Computed values

orthorhombic CrGe2O6 (Fdd2); r2SCAN+U; calculated least direct gap: 0.44 eV
Na2CdZrO4 (P2/c); HSE06 hybrid DFT; calculated least direct gap: 4.33 eV; density: 5.11 g/cm³; energy above competing phases: 22 meV/atom
NaMn3CrTe5 (Ama2); HSE06 hybrid DFT; calculated least direct gap: 0.47 eV
monoclinic iron monoxide (P21/c); r2SCAN+U; calculated least direct gap: 1.31 eV
orthorhombic CsKCoH3 (Cmcm); r2SCAN meta-GGA; calculated least direct gap: 0.94 eV
orthorhombic Li2CuVO4 (Imma); r2SCAN+U; calculated least direct gap: 0.78 eV
monoclinic SrPtSe2 (P21/c); r2SCAN meta-GGA; calculated least direct gap: 0.39 eV
triclinic ordered Ba0.5Ca0.5GeO3 (P-1), NM calculation; r2SCAN meta-GGA; calculated least direct gap: 3.97 eV
orthorhombic La3TiO6 (Cmc21); HSE06 hybrid DFT; calculated least direct gap: 1.65 eV; density: 5.81 g/cm³; energy above competing phases: 68 meV/atom
triclinic Ba2Cu2Se3 (P-1); r2SCAN meta-GGA; calculated least direct gap: 1.25 eV
triclinic NiW2O7 (P-1); r2SCAN+U+rVV10; calculated least direct gap: 2.19 eV
orthorhombic Mg2Mn2VO5 (Immm); r2SCAN+U; calculated least direct gap: 2.09 eV
monoclinic NiSbO(PO4) (C2/c); r2SCAN+U+rVV10; calculated least direct gap: 3.42 eV
tetragonal BaAcTiS4 (P4/nmm); HSE06 hybrid DFT; calculated least direct gap: 1.99 eV; density: 4.80 g/cm³; energy above competing phases: 35 meV/atom
tetragonal ordered Hg0.4Cd0.6Se0.2S0.8 (I-4m2); HSE06 hybrid DFT; calculated least direct gap: 1.04 eV
Sr4ZnO5 (Pca21), no spin; r2SCAN meta-GGA; calculated least direct gap: 2.07 eV